crystal; system; method; remark; reaction energy with each species adsorbed separately [eV]
reaction Ru(acac)2(CO)2* + O* → Ru(acac)(CO)2* + CH3C(O)2CHC(CH3)O* on Ru(0001); acac: acetylacetonate; r²SCAN+rVV10//rev-vdW-DF2; this method puts whole depositions too far uphill; -0.44
the reaction SiHBr* → SiBr* + H* on Mo(321); -; RPBE//rev-vdW-DF2; not checked against measurements; 0.04